compound; case; theory; remark; lower estimate of log10 of the relative uptake rate, Cu(111) vs. SiOCH, at T = 150 °C; lower estimate of log10 of the relative uptake rate, Cu(111) vs. SiOCH, at T = 250 °C; lower estimate of log10 of the relative uptake rate, Cu(111) vs. SiOCH, at T = 350 °C; upper limit of log10 of the uptake rate on Cu(111) over that on SiOCH at 150 °C; upper limit of log10 of the uptake rate on Cu(111) over that on SiOCH at 250 °C; upper limit of log10 of the uptake rate on Cu(111) over that on SiOCH at 350 °C
bare Cu(111) versus methylated amorphous SiO2 (a model of SiOCH), with 2.8 Si-CH3 and 1.4 OH per nm²; "initial uptake of bis(ethylcyclopentadienyl)ruthenium after the inhibitor aniline (100 Pa; a full layer wherever it stays), precursor at 10 Pa"; transition-state theory on rev-vdW-DF2//r2SCAN+rVV10 (no better than guessing on published processes); "this method missed its lab check on sticking probabilities; first steps on ideal surfaces, not a film's selectivity; one patch of a glass that a learned potential made; the limits are for a further step that takes 1 s or no time; the slab may have a lower form; this approach missed its lab check on selectivity; uptake on Cu(111) is rough; uptake on SiOCH is rough"; 12.1; 11.2; 8.9; 17.2; 13.0; 10.4